| Crystal | Case | Functional | Remark | ¹⁷O quadrupole coupling C_Q (eQV_zz/h) [MHz] |
|---|---|---|---|---|
| a-InGaZnO₄ model prepared by cooling at 270 K/ps | O atom (bonded to 1 In, 1 Ga and 1 Zn at 1.84 to 2.09 Å), defect-free, quenched sample 5 | HSE06 on r2SCAN geometries | such values missed their lab check; a learned potential made the glass | 4.10 |